Computed values

[LAK] cubic Sn3SiC4 (space group P-43m): reciprocal of the direction-averaged inverse hole effective mass = 0.503 m_e
[DFT (PBEsol)] tetragonal zirconium(IV) silicate (space group I41/amd), (100) biaxial strain, ε_∥ = +1.5%, ε_⊥ = 0: reciprocal of the direction-averaged inverse hole effective mass = 2.389 m_e, ΔE vs. the undeformed cell = 8.047 meV/atom, mean biaxial stress (tension positive) = 8.093 GPa
[DFT (r2SCAN)] tetragonal SnGeO4 (space group I-4), with the lattice vectors of SnSiO4 (remark: doubtful): reciprocal of the direction-averaged inverse hole effective mass = 3.618 m_e
[GFN1-xTB (tight binding)] w-boron nitride (space group P63mc), under biaxial strain of +0.8% in the (11-20) plane: reciprocal of the direction-averaged inverse hole effective mass = 0.982 m_e, ΔE vs. the undeformed cell = 2.340 meV/atom, mean biaxial stress (tension positive) = 7.878 GPa